crystal, symmetry, case, theory, remark, energy per atom referenced to the R3m structure [meV/atom]
6H-SiC, P63mc, started as P63mc (form 2), Tersoff (force field), -, 0.00
hexagonal zinc(II) sulfide, -, hexagonal wurtzite as starting point, DFT (r2SCAN), doubtful: it includes the strain energy of another functional's geometry, 1.39
ordered Si₀.₅Sn₀.₅, "F-43m, cubic", -, PET-MAD-S 1.6 (machine-learned potential), -, -41.32